First-principles data

Within GGA-PBEsol, HgPb4S5 [R-3m] is found to have a directionally averaged hole effective mass (harmonic mean) of 0.343 mₑ. Within PBEsol+D3, CsAuCdSe2 [Cmme, no. 67] (remark: doubtful) is found to have a directionally averaged hole effective mass (harmonic mean) of 0.692 mₑ. Within GGA-PBEsol, BaCa3S4 [Cmmm] is found to have a directionally averaged hole effective mass (harmonic mean) of 0.513 mₑ, a G_Hill of 35.19 GPa, a Hill-averaged Young's modulus of 87.43 GPa, a maximum phonon frequency at Γ (simulation cell) of 272.5 cm^-1, a ν_H of 0.242 and a longitudinal wave speed c_L in a polycrystal of 5.652 km/s. SrRuHgH6 [R3m] was studied in r²SCAN, where its directionally averaged hole effective mass (harmonic mean) equals 3.695 mₑ. Al2S2Se [Imm2, no. 44] was studied in GGA-PBEsol, where its directionally averaged hole effective mass (harmonic mean) equals 0.765 mₑ, its G_Hill equals 20.64 GPa, its Hill-averaged Young's modulus equals 51.29 GPa, its ν_H equals 0.242 and its longitudinal wave speed c_L in a polycrystal equals 4.541 km/s. Pb5SSe2Te2 [R3m, no. 160] was studied in GGA-PBEsol (remark: doubtful), where its directionally averaged hole effective mass (harmonic mean) equals 0.111 mₑ. KAg2VO4 [I-42m, no. 121] was studied in r²SCAN, where its directionally averaged hole effective mass (harmonic mean) equals 1.087 mₑ. Mg2CdHgSe4 [I-4, no. 82] was studied in AM05, where its directionally averaged hole effective mass (harmonic mean) equals 0.320 mₑ, its G_Hill equals 13.96 GPa, its Hill-averaged Young's modulus equals 38.33 GPa, its maximum phonon frequency at Γ (simulation cell) equals 295.4 cm^-1, its formation energy referenced to the I-42d phases of MgHgSe2 and MgCdSe2 equals -0.035 meV atom⁻¹ and its ν_H equals 0.373. LaAuS2 [C2/m, no. 12] was studied in DFT-LDA, where its directionally averaged hole effective mass (harmonic mean) equals 0.856 mₑ. Within r²SCAN, Ba6SnS8 [Fm-3m, no. 225] is found to have a directionally averaged hole effective mass (harmonic mean) of 0.863 mₑ. Within rVV10, CdGaAlSeS2Te [P1, no. 1] is found to have a directionally averaged hole effective mass (harmonic mean) of 0.348 mₑ. Within r²SCAN, Sc5GaN6 [Cm, no. 8] (remark: doubtful) is found to have a directionally averaged hole effective mass (harmonic mean) of 2.729 mₑ.